| formula | space group | case | experimental value | functional | remark | result |
|---|---|---|---|---|---|---|
| zabuyelite (Li2CO3) | C2/c | (001) surface, 11.5 Å film | - | RPBE | - | CBM depth below vacuum 1.00 eV |
| PbSi3Ge4 | P-43m | - | - | PET-OMAD-S (machine-learned potential) | - | Hill-averaged shear modulus GH 30.30 GPa; VRH Young's modulus 78.87 GPa; highest Gamma-point phonon wavenumber of the calculated cell 371.2 cm^-1; ΔE_mix vs. F-43m SiGe and F-43m PbGe 61.10 meV per atom |
| Ru3Co | C2/m | (001) surface, 13.7 Å film | - | DFT-LDA | - | magnetic moment per atom 0.12 μ_B/atom |
| Cu4Al | R-3m | (10-11) surface, 4.5 Å film | - | r2SCAN meta-GGA | - | vacuum work function 4.37 eV |
| CsRbPtCl3Br3 | R3m | - | - | PET-OMAD-S (machine-learned potential) | - | incompressibility 10 GPa |
| FeB-type TiSi | Pnma | (010) facet, slab thickness = 5.4 Å | bulk TiSi (Pnma): band gap = 0 eV (metallic, no gap) | WC | - | calculated electronic band gap 0.00 eV |
| AlGaNP | R3m | neutral phosphorus vacancy, 28-atom host supercell, chemical potentials taken from the elemental phases | - | AM05 | doubtful: it includes the strain energy of another functional's geometry | E_form 1.28 eV |
| WMo | P4/mmm | under +0.75% of biaxial strain in the (001) plane | - | DFT-LDA | - | density of electronic states g(E) within roughly 0.4 eV on either side of the Fermi level 0.564 states/eV per atom |
| YCuOTe | P3m1 | (11-20) facet, slab thickness = 6.0 Å | - | DFT (PBE) | - | CBM depth below vacuum 2.75 eV |
| Mo | - | (110)-cut slab, about 9 Å thick, with titanium in place of the outermost molybdenum | - | DFT-LDA | - | mean nearest-neighbor separation 2.593 angstrom; vertical distance between the top and bottom atoms 6.318 angstrom; nearest-neighbor distance between a substituted site and the rest of the film 2.593 angstrom |
| BiSbSeTe2 | P2/m | - | - | r2SCAN+D3(BJ) | - | formation energy -0.27 eV/atom |
| marcasite-type NiSb2 | - | - | - | MS2 | - | density of electronic states g(E) within roughly 0.4 eV on either side of the Fermi level 0.429 states/eV per atom |
| Na6Cl5Br | P2/m | cadmium replacing sodium (site 1 of 4), 1/12 substitution | - | DFT (PBE) | - | unit-cell edge length a 5.804 angstrom; b 5.805 angstrom; unit-cell edge length c 9.161 angstrom; average of the 6 shortest interatomic distances from the doping site 2.992 angstrom; relative change in mean atomic volume 2.305 % |
| In5GaTe3Se3 | Cm | sheet, 2 layers | - | r2SCAN+D3(BJ) | - | calculated Eg^dir 1.425 eV |
| GeSi5 | Imm2 | neutral antisite silicon on the germanium sublattice, simulation box of 30 atoms | - | PBE0@PBE | doubtful: the step to a band edge, which was taken from another method's bands, may not hold here | calculated width of the largest electronic gap close to EF 1.804 eV; calculated electronic gap between occupied and empty levels 1.804 eV |
| InGa2Al9N12 | P31m | - | - | DFT (PBEsol) | - | ΔE_mix vs. P3m1 GaAl3N4 and P3m1 InAl3N4 -4.864 meV per atom |